Sc3O2S2 (R-3m); DFT-r2SCAN; energy width ΔE of the transparent range above the lowest plasmon resonance 0.00 eV; photon-energy span of the hyperbolic band 0.97 eV; chroma 7; L* 48; CIELAB red–green component -3; b* (yellowness/blueness) -6
Cu2La3O6 (I4/mmm); DFT-r2SCAN; energy width ΔE of the transparent range above the lowest plasmon resonance 0.84 eV; photon-energy span of the hyperbolic band 1.11 eV; chroma 10; L* 45; CIELAB red–green component -9; b* (yellowness/blueness) -5
NbSr2O4 (I4/mmm); r2SCAN+rVV10; energy width ΔE of the transparent range above the lowest plasmon resonance 2.61 eV; photon-energy span of the hyperbolic band 0.55 eV; chroma 5; L* 31; CIELAB red–green component -3; b* (yellowness/blueness) -4
Zr4Hf8MgLi3N16 (C2/m); DFT-r2SCAN; energy width ΔE of the transparent range above the lowest plasmon resonance 0.39 eV; photon-energy span of the hyperbolic band 0.00 eV; chroma 20; L* 35; CIELAB red–green component 8; b* (yellowness/blueness) -18
La6Sr21O26 (Immm); DFT-r2SCAN; energy width ΔE of the transparent range above the lowest plasmon resonance 0.17 eV; photon-energy span of the hyperbolic band 0.00 eV; chroma 8; L* 32; CIELAB red–green component 0.00; b* (yellowness/blueness) 8
BaC3F (P-3m1); DFT-r2SCAN; energy width ΔE of the transparent range above the lowest plasmon resonance 1.21 eV; photon-energy span of the hyperbolic band 0.50 eV; chroma 24; L* 77; CIELAB red–green component -8; b* (yellowness/blueness) 22
Ti5Sc2Ge2N10 (P-3m1); r2SCAN+rVV10; energy width ΔE of the transparent range above the lowest plasmon resonance 0.00 eV; photon-energy span of the hyperbolic band 0.05 eV; chroma 22; L* 46; CIELAB red–green component -11; b* (yellowness/blueness) -19
SnBa2SbO6 (Fm-3m); r2SCAN+rVV10; energy width ΔE of the transparent range above the lowest plasmon resonance 3.04 eV; photon-energy span of the hyperbolic band 0.00 eV; chroma 31; L* 18; CIELAB red–green component 30; b* (yellowness/blueness) -10
anti-ThCr2Si2-type BiLa2O2; DFT-r2SCAN; energy width ΔE of the transparent range above the lowest plasmon resonance 0.63 eV; photon-energy span of the hyperbolic band 1.67 eV; chroma 32; L* 45; CIELAB red–green component 30; b* (yellowness/blueness) -9
Mg2Zr3N5 (C2/m); r2SCAN+rVV10; energy width ΔE of the transparent range above the lowest plasmon resonance 1.04 eV; photon-energy span of the hyperbolic band 0.33 eV; chroma 14; L* 48; CIELAB red–green component 1; b* (yellowness/blueness) -14
Ba3NTe (Pm-3m); r2SCAN+rVV10; energy width ΔE of the transparent range above the lowest plasmon resonance 0.00 eV; photon-energy span of the hyperbolic band 0.00 eV; chroma 14; L* 34; CIELAB red–green component 9; b* (yellowness/blueness) -11
Ca5PtAu2 (Pbam); DFT-r2SCAN; energy width ΔE of the transparent range above the lowest plasmon resonance 0.00 eV; photon-energy span of the hyperbolic band 0.00 eV; chroma 5; L* 85; CIELAB red–green component 0.00; b* (yellowness/blueness) 5